First-principles data

When the gas-phase reaction AlMeCl2 + H2O → AlMeCl(OH) + HCl is calculated with transition-state theory on PBE0-D3(BJ)//ωB97M-V (remark: not checked against measurements; the saddle lies below the separated products; the reactants first form a complex; the barrier from the reactants' complex may be much higher), the base-10 logarithm of the per-molecule reaction rate in s⁻¹ at 200 °C and p(co-reactant) = 100 Pa is 3.7, the base-10 logarithm of the per-molecule reaction rate in s⁻¹ at 300 °C and p(co-reactant) = 100 Pa is 3.5 and the base-10 logarithm of the per-molecule reaction rate in s⁻¹ at 400 °C and p(co-reactant) = 100 Pa is 3.4. When the gas-phase reaction BiMe3 + NH3 → BiMe2(NH2) + CH4 is calculated with transition-state theory on ωB97M-V//PBE0-D3(BJ) (remark: not checked against measurements; the barrier from the reactants' complex may be much higher), the base-10 logarithm of the per-molecule reaction rate in s⁻¹ at 200 °C and p(co-reactant) = 100 Pa is -16.7, the base-10 logarithm of the per-molecule reaction rate in s⁻¹ at 300 °C and p(co-reactant) = 100 Pa is -13.2 and the base-10 logarithm of the per-molecule reaction rate in s⁻¹ at 400 °C and p(co-reactant) = 100 Pa is -10.7. We ran transition-state theory on CCSD(T)//PBE0-D3(BJ) on the gas-phase reaction SiH3(NMe2) + H2O → SiH2(NMe2)(OH) + H2 (remark: not checked against measurements; the barrier from the reactants' complex may be much higher) and found that its base-10 logarithm of the per-molecule reaction rate in s⁻¹ at 200 °C and p(co-reactant) = 100 Pa is -13.0, its base-10 logarithm of the per-molecule reaction rate in s⁻¹ at 300 °C and p(co-reactant) = 100 Pa is -10.4 and its base-10 logarithm of the per-molecule reaction rate in s⁻¹ at 400 °C and p(co-reactant) = 100 Pa is -8.5. When the gas-phase reaction BiH3 + H2O → BiH2(OH) + H2 is calculated with transition-state theory on ωB97M-V//PBE0-D3(BJ) (remark: not checked against measurements; the barrier from the reactants' complex may be much higher), the base-10 logarithm of the per-molecule reaction rate in s⁻¹ at 200 °C and p(co-reactant) = 100 Pa is -14.1, the base-10 logarithm of the per-molecule reaction rate in s⁻¹ at 300 °C and p(co-reactant) = 100 Pa is -11.0 and the base-10 logarithm of the per-molecule reaction rate in s⁻¹ at 400 °C and p(co-reactant) = 100 Pa is -8.8. When the gas-phase reaction Zr(NMe2)4 + NH3 → Zr(NH2)(NMe2)3 + HNMe2 is calculated with transition-state theory on CCSD(T)//PBE0-D3(BJ) (remark: not checked against measurements; the saddle lies below the separated products; the barrier from the reactants' complex may be much higher), the base-10 logarithm of the per-molecule reaction rate in s⁻¹ at 200 °C and p(co-reactant) = 100 Pa is 0.4, the base-10 logarithm of the per-molecule reaction rate in s⁻¹ at 300 °C and p(co-reactant) = 100 Pa is 0.7 and the base-10 logarithm of the per-molecule reaction rate in s⁻¹ at 400 °C and p(co-reactant) = 100 Pa is 1.0. When the gas-phase reaction WCp2H2 + HF → WCp2HF + H2 is calculated with transition-state theory on ωB97M(2)//PBE0-D3(BJ) (remark: not checked against measurements; the barrier from the reactants' complex may be much higher), the base-10 logarithm of the per-molecule reaction rate in s⁻¹ at 200 °C and p(co-reactant) = 100 Pa is -15.7, the base-10 logarithm of the per-molecule reaction rate in s⁻¹ at 300 °C and p(co-reactant) = 100 Pa is -12.4 and the base-10 logarithm of the per-molecule reaction rate in s⁻¹ at 400 °C and p(co-reactant) = 100 Pa is -10.0. We ran transition-state theory on CCSD(T)//PBE0-D3(BJ) on the gas-phase reaction TeCl2 + H2O → TeCl(OH) + HCl (remark: not checked against measurements; the barrier from the reactants' complex may be much higher) and found that its base-10 logarithm of the per-molecule reaction rate in s⁻¹ at 200 °C and p(co-reactant) = 100 Pa is -4.0, its base-10 logarithm of the per-molecule reaction rate in s⁻¹ at 300 °C and p(co-reactant) = 100 Pa is -2.8 and its base-10 logarithm of the per-molecule reaction rate in s⁻¹ at 400 °C and p(co-reactant) = 100 Pa is -2.0. We ran transition-state theory on CCSD(T)//PBE0-D3(BJ) on the gas-phase reaction TaEt5 + H2O → TaEt4(OH) + C2H6 (remark: not checked against measurements; the barrier from the reactants' complex may be much higher) and found that its base-10 logarithm of the per-molecule reaction rate in s⁻¹ at 200 °C and p(co-reactant) = 100 Pa is 0.0, its base-10 logarithm of the per-molecule reaction rate in s⁻¹ at 300 °C and p(co-reactant) = 100 Pa is 0.4 and its base-10 logarithm of the per-molecule reaction rate in s⁻¹ at 400 °C and p(co-reactant) = 100 Pa is 0.7. When the gas-phase reaction MoCpH(CO)3 + H2 → MoH2(CO)3 + CpH is calculated with transition-state theory on r2SCAN-D4//PBE0-D3(BJ) (remark: not checked against measurements; the saddle lies below the separated products; oxidative addition wasn't searched), the base-10 logarithm of the per-molecule reaction rate in s⁻¹ at 200 °C and p(co-reactant) = 100 Pa is -24.5, the base-10 logarithm of the per-molecule reaction rate in s⁻¹ at 300 °C and p(co-reactant) = 100 Pa is -18.6 and the base-10 logarithm of the per-molecule reaction rate in s⁻¹ at 400 °C and p(co-reactant) = 100 Pa is -14.4. When the gas-phase reaction MoMe6 + H2O → MoMe5(OH) + CH4 is calculated with transition-state theory on PBE0-D3(BJ) (remark: not checked against measurements; the barrier from the reactants' complex may be much higher), the base-10 logarithm of the per-molecule reaction rate in s⁻¹ at 200 °C and p(co-reactant) = 100 Pa is -4.6, the base-10 logarithm of the per-molecule reaction rate in s⁻¹ at 300 °C and p(co-reactant) = 100 Pa is -3.4 and the base-10 logarithm of the per-molecule reaction rate in s⁻¹ at 400 °C and p(co-reactant) = 100 Pa is -2.6. When the gas-phase reaction AlHMe2 + HF → AlHMeF + CH4 is calculated with transition-state theory on ωB97M(2)//PBE0-D3(BJ) (remark: not checked against measurements; the reactants first form a complex; the barrier from the reactants' complex may be much higher), the base-10 logarithm of the per-molecule reaction rate in s⁻¹ at 200 °C and p(co-reactant) = 100 Pa is 5.1, the base-10 logarithm of the per-molecule reaction rate in s⁻¹ at 300 °C and p(co-reactant) = 100 Pa is 4.7 and the base-10 logarithm of the per-molecule reaction rate in s⁻¹ at 400 °C and p(co-reactant) = 100 Pa is 4.5. We ran transition-state theory on PBE0-D3(BJ) on the gas-phase reaction TaMe5 + H2S → TaMe4(SH) + CH4 (remark: not checked against measurements; the barrier from the reactants' complex may be much higher) and found that its base-10 logarithm of the per-molecule reaction rate in s⁻¹ at 200 °C and p(co-reactant) = 100 Pa is -0.2, its base-10 logarithm of the per-molecule reaction rate in s⁻¹ at 300 °C and p(co-reactant) = 100 Pa is 0.2 and its base-10 logarithm of the per-molecule reaction rate in s⁻¹ at 400 °C and p(co-reactant) = 100 Pa is 0.5.